Q: What does LDA give for the (10-10) surface of Y3PtAu2In3 [P-62m, no. 189] (6.6 Å slab)?
A: The work function is 3.55 eV.

Task: estimate the r2SCAN result for the (010) surface of IrIn3 [Cmcm, no. 63] (9.6 Å slab).
Answer: work function 4.03 eV

Q: What does HISS give for a (110) film of EuIn4 (about 9 Å thick, with Mg for the outermost In)?
A: The work function is 3.27 eV.

Q: What does r²SCAN+SOC give for the (001) surface of LaIrIn4 [Pmma] (7.4 Å film)?
A: The work function is 3.46 eV.